Computed values

WSSe (space group P-6m2), P-6m2 order with 0% unlike pairs by r2SCAN+D3(BJ) => energy relative to the ordered P3m1 structure 2.166 meV/atom
Hf3TiBi2As2 (space group P-6m2) by vdW-DF-cx (remark: doubtful: it includes the strain energy of another functional's geometry) => energy relative to the ordered P3m1 structure 1.738 meV/atom
triclinic ordered GaSb$_{0.5}$As$_{0.5}$ (space group P1), Cm-ordered, unlike-pair fraction 58% by DFT-r2SCAN => energy relative to the ordered P3m1 structure -6.326 meV/atom
hexagonal C$_{2}$Hf$_{3}$S$_{2}$Zr (space group P$\bar{6}$m2), P$\bar{6}$m2-ordered, unlike-pair fraction 15% by r2SCAN-L (remark: doubtful: it includes the strain energy of another functional's geometry) => energy relative to the ordered P3m1 structure 1.327 meV/atom
trigonal IrMoO$_{6}$Ru (space group P$\bar{3}$m1), P$\bar{3}$m1-ordered, unlike-pair fraction 33% by optPBE-vdW (remark: not the ground state; doubtful: it includes the strain energy of another functional's geometry) => energy relative to the ordered P3m1 structure 2.303 meV/atom
monoclinic AsNOTh$_{2}$ (space group P2/m) by MACE-MPA-0+D3(BJ) (machine-learned potential) => energy relative to the ordered P3m1 structure 2.996 meV/atom
Zr3NbAl2C2 (space group P-6m2) by MS0 (remark: doubtful: it includes the strain energy of another functional's geometry) => energy relative to the ordered P3m1 structure 3.190 meV/atom
trigonal Nb$_{3}$Si$_{2}$Sn$_{2}$Ti (space group P$\bar{3}$m1), P$\bar{3}$m1-ordered, unlike-pair fraction 5% by optB88-vdW (remark: doubtful: it includes the strain energy of another functional's geometry) => energy relative to the ordered P3m1 structure 1.166 meV/atom
HfNbMo2N4 (space group P-3m1), P-3m1 order with 33% unlike pairs by OFR2 (remark: doubtful: it includes the strain energy of another functional's geometry) => energy relative to the ordered P3m1 structure -0.329 meV/atom
trigonal Cd$_{2}$Pb$_{3}$SnTe$_{6}$ (space group P$\bar{3}$m1), P$\bar{3}$m1-ordered, unlike-pair fraction 17% by DFT-HSE06 => energy relative to the ordered P3m1 structure 0.058 meV/atom
hexagonal C$_{2}$Hf$_{3}$NbSi$_{2}$ (space group P$\bar{6}$m2) by WC (remark: doubtful: it includes the strain energy of another functional's geometry) => energy relative to the ordered P3m1 structure -1.252 meV/atom
Mg2SeTe (space group Pmn21), Pm order with 50% unlike pairs by DFT-HSE06 (remark: doubtful: a label or description may not fit the structure that was computed) => energy relative to the ordered P3m1 structure -6.349 meV/atom
hexagonal ordered PbSe$_{0.8}$Te$_{0.2}$ (space group P6$_{3}$/mmc) by DFT-HSE06 (remark: doubtful: it includes the strain energy of another functional's geometry) => energy relative to the ordered P3m1 structure -0.786 meV/atom
trigonal Al$_{2}$N$_{2}$TaTi$_{3}$ (space group P$\bar{3}$m1), P$\bar{3}$m1-ordered, unlike-pair fraction 0% by TM (remark: doubtful: it includes the strain energy of another functional's geometry) => energy relative to the ordered P3m1 structure 8.651 meV/atom
HfAlNbN3 (space group P-3m1), P-3m1 order with 0% unlike pairs by RPA@r2SCAN => energy relative to the ordered P3m1 structure -4.564 meV/atom
orthorhombic AlN$_{2}$Ti (space group Pmma) by DFT-r2SCAN (remark: doubtful) => energy relative to the ordered P3m1 structure -50.19 meV/atom